Relaxed structures from a DFT study of Te on As's site at the Ga core of the Lomer edge dislocation in GaAs (F-43m)

They can include metastable forms and reference structures, such as a clean host or a free molecule. Learned potentials proposed many of the starting structures, and made any amorphous part.

The defect in the dipole's cell (As279Ga280Te, charge -1), relaxed in r2SCAN:
560
Lattice="19.9079 -20.1493 -2.0116 19.9108 20.1493 1.9971 0 0 16.0337" pbc="T T T"
Ga 19.949 -17.999 -0.01
As 22.046 -16.562 -0.012
As 18.087 -16.491 -0.007
Ga 24.437 -12.284 -0.012
Ga 20.453 -12.239 -0.008
Ga 16.55 -12.145 -0.008
Ga 12.633 -11.986 -0.006
As 26.511 -10.892 -0.013
As 18.535 -10.752 -0.008
As 22.463 -10.804 -0.009
As 10.615 -10.679 -0.006
As 14.639 -10.682 -0.006
Ga 8.627 -6.696 0
Ga 12.615 -6.691 -0.013
Ga 16.508 -6.563 -0.005
Ga 20.383 -6.474 -0.009
Ga 24.397 -6.465 -0.01
Ga 28.486 -6.392 -0.012
Ga 32.56 -6.393 -0.013
As 10.617 -5.386 -0.032
As 6.708 -5.256 -0.038
As 14.506 -5.222 -0.005
As 18.364 -5.037 -0.008
As 22.33 -5.025 -0.01
As 26.371 -4.977 -0.008
As 34.675 -4.977 -0.016
As 30.524 -4.875 -0.012
Ga 11.894 -1.237 -0.027
Ga 5.537 -0.822 -0.018
Ga 15.703 -0.82 -0.01
Ga 1.529 -0.738 -0.003
Ga 19.704 -0.738 -0.009
Ga 23.741 -0.696 -0.007
Ga 37.311 -0.695 -0.018
Ga 27.796 -0.627 -0.012
Ga 33.253 -0.627 -0.013
As 19.549 -19.397 1.994
Ga 18.308 -15.083 1.997
Ga 22.261 -15.138 1.993
As 20.34 -13.658 1.996
As 24.348 -13.738 1.991
As 16.478 -13.52 1.996
Ga 18.539 -9.359 1.996
Ga 22.47 -9.359 1.995
Ga 26.507 -9.402 1.991
Ga 10.62 -9.343 1.999
Ga 14.634 -9.338 1.998
As 8.603 -8.032 2
As 12.626 -8.021 1.999
As 16.582 -7.933 1.998
As 20.478 -7.898 1.996
As 24.476 -7.926 1.994
As 28.507 -7.889 1.992
Ga 10.744 -4.134 1.999
Ga 6.646 -3.985 2.001
Ga 14.41 -3.857 1.999
Ga 18.179 -3.627 1.997
Ga 22.144 -3.593 1.994
Ga 26.238 -3.517 1.996
Ga 34.806 -3.517 1.989
Ga 30.523 -3.372 1.992
Te 8.759 -2.488 1.999
As 12.446 -2.499 2.001
As 5.072 -2.204 2.001
As 16.128 -2.209 1.998
As 20.058 -2.143 1.996
As 24.068 -2.117 1.997
As 36.975 -2.115 1.987
As 28.223 -2.011 1.992
As 32.822 -2.012 1.992
Ga 8.209 1.933 2
Ga 13.055 1.918 1.999
Ga 4.059 2.107 2.003
Ga 17.182 2.104 1.996
Ga 21.195 2.149 1.998
Ga 25.107 2.216 1.994
Ga 35.945 2.214 1.991
Ga 28.787 2.671 1.996
Ga 32.259 2.669 1.989
As 10.624 3.112 2
As 6.249 3.47 2.001
As 14.993 3.472 1.998
As 19.099 3.587 1.999
As 23.054 3.659 1.995
As 26.765 3.932 1.995
As 34.283 3.927 1.989
As 30.524 4.269 1.992
Ga 8.603 7.721 1.999
Ga 12.629 7.719 1.999
Ga 16.702 7.861 1.999
Ga 20.684 7.908 1.995
Ga 24.588 8.005 1.995
Ga 28.509 8.163 1.993
As 10.616 9.239 1.999
As 14.628 9.255 2
As 18.674 9.343 1.995
As 22.602 9.396 1.995
As 26.5 9.467 1.993
Ga 24.61 13.563 1.982
Ga 16.74 13.683 1.997
Ga 20.75 13.671 1.995
As 18.807 15.123 1.996
As 22.77 15.108 1.991
Ga 19.947 -17.998 3.999
As 22.043 -16.561 3.996
As 18.085 -16.49 4.001
Ga 24.437 -12.284 3.996
Ga 20.453 -12.239 4
Ga 16.55 -12.145 4
Ga 12.633 -11.986 4.003
As 26.511 -10.892 3.995
As 18.536 -10.752 4
As 22.463 -10.805 3.999
As 10.615 -10.679 4.005
As 14.64 -10.682 4.002
Ga 8.627 -6.695 4
Ga 12.615 -6.691 4.011
Ga 16.508 -6.563 4
Ga 20.383 -6.474 4
Ga 24.397 -6.464 3.998
Ga 28.486 -6.392 3.997
Ga 32.56 -6.393 3.996
As 10.617 -5.386 4.031
As 6.708 -5.257 4.038
As 14.506 -5.223 4.002
As 18.364 -5.037 4.002
As 22.33 -5.025 3.999
As 26.371 -4.977 4
As 34.675 -4.977 3.993
As 30.524 -4.875 3.996
Ga 11.894 -1.237 4.029
Ga 5.537 -0.822 4.019
Ga 15.704 -0.82 4.006
Ga 1.529 -0.737 4.009
Ga 19.705 -0.738 4.001
Ga 23.741 -0.696 4.002
Ga 37.311 -0.695 3.991
Ga 27.795 -0.627 3.997
Ga 33.253 -0.627 3.996
As 13.51 0.543 4.005
As 7.733 0.563 4.016
As 3.675 0.703 4.006
As 17.566 0.704 4.001
As 21.594 0.75 4.002
As 25.612 0.841 3.998
As 35.44 0.84 3.995
As 29.278 1.335 4
As 31.768 1.333 3.993
Ga 10.616 4.641 4.007
Ga 6.408 4.918 4.005
Ga 14.826 4.915 4.003
Ga 18.88 5.008 4.003
Ga 22.832 5.067 3.999
Ga 26.674 5.301 3.999
Ga 34.374 5.298 3.994
Ga 30.525 5.566 3.996
As 8.585 6.215 4.004
As 12.649 6.213 4.003
As 16.793 6.409 4.004
As 20.799 6.49 4
As 24.66 6.632 4
As 28.515 6.832 3.997
As 32.535 6.831 3.996
Ga 10.616 10.746 4.004
Ga 14.631 10.745 4.004
Ga 18.667 10.787 4
Ga 22.596 10.786 4
Ga 26.503 10.806 3.998
As 16.662 12.222 4.002
As 20.658 12.249 4
As 24.554 12.212 3.998
As 12.632 12.259 4.003
Ga 22.932 16.518 3.999
Ga 18.985 16.554 4.002
As 21.066 18.01 4
Ga 9.47 -1.095 4.19
As 19.55 -19.398 6.002
Ga 18.307 -15.083 6.005
Ga 22.26 -15.138 6.001
As 20.339 -13.658 6.004
As 24.345 -13.734 6.002
As 16.477 -13.519 6.004
Ga 18.539 -9.358 6.003
Ga 22.469 -9.359 6.003
Ga 26.507 -9.402 6
Ga 10.616 -9.339 6.009
Ga 14.637 -9.341 6.008
As 8.604 -8.022 6.012
As 12.629 -8.027 6.014
As 16.582 -7.932 6.005
As 20.479 -7.898 6.004
As 24.476 -7.926 6.002
As 28.507 -7.889 6.001
Ga 10.626 -4.027 6.023
Ga 14.408 -3.868 6.012
Ga 6.826 -3.849 6.018
Ga 18.177 -3.624 6.007
Ga 22.144 -3.593 6.003
Ga 26.238 -3.517 6.004
Ga 34.81 -3.517 5.997
Ga 30.524 -3.372 6.001
As 8.794 -2.519 6.046
As 12.455 -2.522 6.026
As 5.105 -2.208 6.018
As 16.123 -2.214 6.009
As 20.058 -2.143 6.005
As 24.068 -2.117 6.006
As 36.981 -2.116 5.996
As 28.223 -2.011 6.001
As 32.825 -2.012 6
Ga 8.18 1.943 6.027
Ga 13.051 1.917 6.015
Ga 4.054 2.107 6.014
Ga 17.18 2.104 6.007
Ga 21.194 2.149 6.007
Ga 25.106 2.216 6.002
Ga 35.944 2.215 5.999
Ga 28.787 2.671 6.004
Ga 32.258 2.669 5.997
As 10.615 3.111 6.01
As 6.236 3.483 6.015
As 14.991 3.471 6.007
As 19.098 3.587 6.008
As 23.054 3.659 6.003
As 26.765 3.931 6.004
As 34.282 3.927 5.998
As 30.523 4.269 6.001
Ga 8.602 7.721 6.009
Ga 12.629 7.719 6.008
Ga 16.702 7.862 6.008
Ga 20.685 7.909 6.004
Ga 24.588 8.005 6.005
Ga 28.509 8.163 6.001
As 10.616 9.239 6.008
As 14.628 9.256 6.009
As 18.675 9.343 6.005
As 22.602 9.396 6.005
As 26.5 9.466 6.004
Ga 24.61 13.563 6.015
Ga 16.74 13.683 6.007
Ga 20.75 13.671 6.006
As 18.807 15.123 6.007
As 22.77 15.108 6.007
Ga 19.948 -17.998 8.006
As 22.043 -16.56 8.005
As 18.086 -16.491 8.009
Ga 24.434 -12.281 8.005
Ga 20.453 -12.239 8.008
Ga 16.551 -12.145 8.009
Ga 12.632 -11.985 8.011
As 26.511 -10.891 8.004
As 18.535 -10.752 8.008
As 22.462 -10.802 8.008
As 10.614 -10.678 8.013
As 14.641 -10.683 8.012
Ga 8.631 -6.676 8.014
Ga 12.608 -6.679 8.013
Ga 16.511 -6.566 8.011
Ga 20.384 -6.474 8.009
Ga 24.397 -6.464 8.007
Ga 28.487 -6.392 8.005
Ga 32.562 -6.393 8.004
As 10.619 -5.371 8.016
As 6.725 -5.223 8.013
As 14.512 -5.228 8.014
As 18.365 -5.038 8.01
As 22.331 -5.025 8.007
As 26.372 -4.977 8.009
As 34.677 -4.977 8.001
As 30.525 -4.875 8.005
Ga 9.404 -1.224 8.036
Ga 11.84 -1.229 8.022
Ga 5.549 -0.809 8.021
Ga 15.689 -0.819 8.012
Ga 1.533 -0.735 8.017
Ga 19.7 -0.738 8.009
Ga 23.739 -0.696 8.01
Ga 37.312 -0.695 8
Ga 27.795 -0.627 8.005
Ga 33.254 -0.627 8.004
As 7.75 0.536 8.016
As 13.488 0.532 8.014
As 3.675 0.703 8.017
As 17.558 0.7 8.009
As 21.591 0.749 8.011
As 25.611 0.841 8.006
As 35.44 0.84 8.004
As 29.278 1.335 8.008
As 31.768 1.333 8.002
Ga 10.616 4.64 8.015
Ga 6.404 4.924 8.018
Ga 14.826 4.915 8.012
Ga 18.88 5.009 8.012
Ga 22.832 5.067 8.008
Ga 26.675 5.301 8.008
Ga 34.374 5.298 8.002
Ga 30.525 5.567 8.005
As 8.584 6.215 8.013
As 12.648 6.213 8.012
As 16.793 6.409 8.012
As 20.799 6.491 8.009
As 24.66 6.632 8.009
As 28.515 6.832 8.006
As 32.535 6.831 8.005
Ga 10.616 10.746 8.012
Ga 14.631 10.745 8.013
Ga 18.667 10.788 8.01
Ga 22.593 10.783 8.013
Ga 26.509 10.81 8.008
As 16.662 12.222 8.011
As 20.658 12.249 8.011
As 24.552 12.204 8.018
As 12.632 12.259 8.012
Ga 22.962 16.524 8.01
Ga 18.995 16.556 8.011
As 21.083 18.007 8.01
As 19.55 -19.398 10.01
Ga 18.307 -15.083 10.014
Ga 22.26 -15.137 10.01
As 20.339 -13.657 10.013
As 24.344 -13.734 10.008
As 16.478 -13.52 10.013
Ga 18.541 -9.36 10.013
Ga 22.47 -9.359 10.013
Ga 26.508 -9.402 10.008
Ga 10.616 -9.335 10.016
Ga 14.634 -9.337 10.015
As 8.604 -8.018 10.017
As 12.628 -8.022 10.016
As 16.584 -7.935 10.014
As 20.479 -7.898 10.013
As 24.476 -7.926 10.011
As 28.507 -7.889 10.009
Ga 10.62 -4.031 10.016
Ga 6.837 -3.857 10.017
Ga 14.399 -3.862 10.015
Ga 18.174 -3.623 10.014
Ga 22.143 -3.592 10.011
Ga 26.238 -3.517 10.013
Ga 34.811 -3.516 10.005
Ga 30.524 -3.372 10.009
As 8.793 -2.518 10.016
As 12.445 -2.518 10.017
As 5.115 -2.21 10.018
As 16.12 -2.213 10.014
As 20.057 -2.143 10.012
As 24.068 -2.117 10.014
As 36.982 -2.116 10.004
As 28.223 -2.011 10.009
As 32.825 -2.012 10.009
Ga 8.187 1.924 10.017
Ga 13.048 1.917 10.015
Ga 4.054 2.109 10.02
Ga 17.178 2.103 10.013
Ga 21.193 2.149 10.015
Ga 25.106 2.216 10.011
Ga 35.944 2.215 10.008
Ga 28.787 2.671 10.013
Ga 32.259 2.669 10.006
As 10.616 3.109 10.016
As 6.242 3.474 10.018
As 14.99 3.47 10.015
As 19.096 3.585 10.015
As 23.053 3.659 10.012
As 26.765 3.931 10.012
As 34.282 3.927 10.006
As 30.523 4.269 10.009
Ga 8.602 7.722 10.016
Ga 12.63 7.719 10.016
Ga 16.703 7.862 10.016
Ga 20.684 7.908 10.014
Ga 24.59 8.007 10.013
Ga 28.509 8.164 10.011
As 10.616 9.239 10.016
As 14.628 9.256 10.017
As 18.675 9.343 10.013
As 22.602 9.394 10.017
As 26.501 9.468 10.012
Ga 24.635 13.588 10.012
Ga 16.743 13.685 10.015
Ga 20.757 13.675 10.014
As 18.811 15.125 10.015
As 22.777 15.112 10.014
Ga 19.947 -17.998 12.014
As 22.043 -16.561 12.014
As 18.085 -16.49 12.018
Ga 24.437 -12.284 12.014
Ga 20.453 -12.239 12.018
Ga 16.551 -12.145 12.017
Ga 12.632 -11.985 12.019
As 26.511 -10.892 12.012
As 18.536 -10.752 12.018
As 22.464 -10.805 12.017
As 10.614 -10.678 12.019
As 14.641 -10.683 12.018
Ga 8.63 -6.676 12.02
Ga 12.607 -6.679 12.018
Ga 16.51 -6.566 12.018
Ga 20.383 -6.473 12.016
Ga 24.397 -6.464 12.015
Ga 28.487 -6.392 12.014
Ga 32.562 -6.393 12.012
As 10.619 -5.371 12.017
As 6.725 -5.223 12.02
As 14.512 -5.228 12.017
As 18.365 -5.037 12.017
As 22.33 -5.025 12.015
As 26.372 -4.977 12.017
As 34.677 -4.977 12.009
As 30.525 -4.875 12.013
Ga 9.404 -1.224 11.995
Ga 11.839 -1.229 12.012
Ga 5.549 -0.809 12.015
Ga 15.689 -0.819 12.017
Ga 1.533 -0.735 12.023
Ga 19.7 -0.738 12.016
Ga 23.739 -0.696 12.018
Ga 37.312 -0.695 12.008
Ga 27.795 -0.627 12.013
Ga 33.254 -0.627 12.013
As 7.75 0.536 12.018
As 13.488 0.532 12.017
As 3.675 0.704 12.023
As 17.558 0.701 12.016
As 21.591 0.749 12.019
As 25.611 0.841 12.015
As 35.44 0.84 12.012
As 29.278 1.335 12.017
As 31.768 1.333 12.01
Ga 10.616 4.64 12.018
Ga 6.404 4.924 12.017
Ga 14.826 4.914 12.018
Ga 18.879 5.007 12.019
Ga 22.833 5.067 12.016
Ga 26.675 5.301 12.016
Ga 34.374 5.298 12.01
Ga 30.525 5.567 12.013
As 8.584 6.215 12.02
As 12.648 6.213 12.02
As 16.793 6.409 12.02
As 20.798 6.488 12.016
As 24.66 6.632 12.017
As 28.515 6.831 12.014
As 32.535 6.832 12.013
Ga 10.616 10.746 12.02
Ga 14.632 10.746 12.021
Ga 18.669 10.789 12.017
Ga 22.602 10.793 12.017
Ga 26.51 10.814 12.015
As 16.664 12.223 12.019
As 24.56 12.218 12.015
As 12.633 12.26 12.02
As 20.661 12.251 12.017
Ga 22.969 16.53 12.016
Ga 18.998 16.558 12.018
As 21.086 18.008 12.017
As 19.549 -19.397 14.019
Ga 18.307 -15.083 14.022
Ga 22.261 -15.138 14.018
As 20.34 -13.658 14.022
As 24.348 -13.738 14.018
As 16.478 -13.519 14.022
Ga 18.539 -9.358 14.022
Ga 22.47 -9.359 14.021
Ga 26.507 -9.402 14.017
Ga 10.616 -9.339 14.024
Ga 14.636 -9.341 14.022
As 8.604 -8.022 14.022
As 12.629 -8.027 14.017
As 16.582 -7.932 14.024
As 20.479 -7.898 14.021
As 24.476 -7.926 14.019
As 28.507 -7.889 14.017
Ga 10.625 -4.027 14.009
Ga 14.408 -3.868 14.019
Ga 6.826 -3.849 14.015
Ga 18.176 -3.624 14.021
Ga 22.144 -3.593 14.019
Ga 26.238 -3.517 14.021
Ga 34.81 -3.517 14.014
Ga 30.524 -3.372 14.017
As 8.794 -2.52 13.985
As 12.454 -2.521 14.009
As 5.104 -2.208 14.017
As 16.123 -2.213 14.021
As 20.058 -2.143 14.02
As 24.068 -2.117 14.022
As 36.981 -2.115 14.012
As 28.223 -2.011 14.018
As 32.825 -2.012 14.017
Ga 8.18 1.943 14.007
Ga 13.051 1.917 14.016
Ga 4.054 2.107 14.025
Ga 17.18 2.103 14.02
Ga 21.194 2.149 14.023
Ga 25.106 2.216 14.019
Ga 35.944 2.215 14.016
Ga 28.787 2.671 14.021
Ga 32.259 2.669 14.014
As 10.616 3.111 14.022
As 6.236 3.483 14.021
As 14.991 3.471 14.022
As 19.097 3.586 14.024
As 23.054 3.659 14.02
As 26.765 3.931 14.02
As 34.282 3.927 14.014
As 30.523 4.269 14.018
Ga 8.602 7.721 14.024
Ga 12.629 7.719 14.024
Ga 16.703 7.861 14.023
Ga 20.684 7.908 14.019
Ga 24.59 8.007 14.02
Ga 28.509 8.164 14.018
As 10.616 9.239 14.024
As 14.628 9.255 14.025
As 18.675 9.343 14.02
As 22.602 9.394 14.017
As 26.501 9.468 14.018
Ga 24.634 13.588 14.018
Ga 16.743 13.685 14.023
Ga 20.757 13.675 14.021
As 18.811 15.124 14.022
As 22.777 15.112 14.018
Ga 9.47 -1.094 15.839
As 13.509 0.544 16.026
As 7.732 0.564 16.017
As 3.675 0.704 16.033
As 17.566 0.703 16.025
As 21.594 0.75 16.027
As 25.612 0.841 16.023
As 35.44 0.84 16.02
As 29.278 1.335 16.025
As 31.768 1.333 16.018
Ga 10.617 4.641 16.025
Ga 6.408 4.918 16.03
Ga 14.826 4.915 16.026
Ga 18.88 5.009 16.027
Ga 22.832 5.067 16.024
Ga 26.675 5.301 16.024
Ga 34.374 5.298 16.019
Ga 30.525 5.567 16.022
As 8.585 6.214 16.029
As 12.649 6.213 16.028
As 16.793 6.409 16.028
As 20.799 6.491 16.024
As 24.66 6.632 16.024
As 28.515 6.832 16.022
As 32.535 6.831 16.02
Ga 10.616 10.746 16.028
Ga 14.631 10.745 16.029
Ga 18.667 10.788 16.025
Ga 22.593 10.783 16.021
Ga 26.508 10.81 16.022
As 16.662 12.222 16.026
As 20.658 12.249 16.023
As 24.551 12.205 16.013
As 12.632 12.259 16.028
Ga 22.961 16.524 16.021
Ga 18.995 16.556 16.026
As 21.083 18.007 16.024
